First-principles data

Q: What does DFT (r2SCAN) give for calcite-type ScBO3 [R-3c]?
A: The highest Gamma-point phonon wavenumber of the calculated cell is 1235 cm⁻¹.

Task: estimate the DFT (r2SCAN) result for a neutral In vacancy in YSc2InN4 [Cmmm] (32-atom cell).
Answer: net μ_spin per cell 2.996 Bohr magnetons and largest local magnetic moment (spin contribution) 0.411 Bohr magnetons

Q: What does hybrid DFT (HSE06) give for gold incorporated on the indium sublattice (Au_In) in CuAu-type CuInS2 (1 of 8 replaced) (remark: doubtful: it includes the strain energy of another functional's geometry)?
A: The substitutional energy is 3.28 eV.

Q: What does DFT (r2SCAN) give for phosphorus incorporated on the sulfur sublattice (P_S) (site 1 of 3) in hexagonal BeLa3LuS7 [P6_3, #173] (1 of 14 replaced)?
A: The largest local magnetic moment (spin contribution) is 0.308 Bohr magnetons.